First-principles data

r2SCAN + spin-orbit coupling predicts that hole transport in O6PtSr2Te (space group C2/m, No. 12) has a Seebeck coefficient α for a doping density of 1e+18/cm³ at 600 K of 770 μV K⁻¹, a Seebeck coefficient α for a doping density of 1e+19/cm³ at 600 K of 572 μV K⁻¹, a Seebeck coefficient α for a doping density of 1e+20/cm³ at 600 K of 373 μV K⁻¹ and a Seebeck coefficient α for a doping density of 1e+21/cm³ at 600 K of 177 μV K⁻¹.
r²SCAN predicts that Pt 4f core-level photoemission in CoO2Pt delafossite (reference: platinum, in space group 225) has a BE relative to E_F of 71.93 eV, a shift in binding energy of 0.86 eV, a core-level shift in the initial-state approximation of 0.36 eV and a final-state part of the XPS binding energy shift of 0.50 eV.
r2SCAN+rVV10 gives OTeZr (space group P4/nmm, No. 129) (T = 300 K) a median phonon mean free path for heat conduction of 57 nm, a median group velocity v_g of the heat carriers of 2.7 km s⁻¹ and a median relaxation time of heat-carrying phonons of 20 ps.
r²SCAN predicts that BaO8Ru2 (space group C2/m, No. 12) (remark: may be too low, without LO-TO splitting) has a phonon cutoff frequency of 933 1/cm.
r²SCAN predicts that ordered CdSn0.5Ge0.5P2 (space group I-4, No. 82) has a maximum thickness-shear electromechanical coupling coefficient k² of 0.3 %, a largest thin-film piezoelectric coefficient e_31,f of 0.12 C/m² and a maximum thin-film energy harvesting figure of merit of 0.1 GPa.
r²SCAN predicts that Tl2SnF6 (space group P-3m1) has a phonon cutoff frequency of 575 1/cm, a highest zone-center longitudinal optical phonon frequency of 575 1/cm, a first moment of the normalized phonon density of states of 207 1/cm, a θ_D (from mean phonon frequency) of 397 K, a widest phononic band gap of 170 1/cm and a zero-point vibrational energy of 38.5 meV atom⁻¹.
r2SCAN+U and HSE06 gives BiNiO6Ta (space group P42nm, No. 102) a highest polar LO phonon frequency of 787 1/cm.
r²SCAN predicts that Ba2LaSbO6 (space group C2/m) (remark: without LO-TO splitting) has a maximum zone-center phonon frequency (no LO-TO splitting) of 721 1/cm.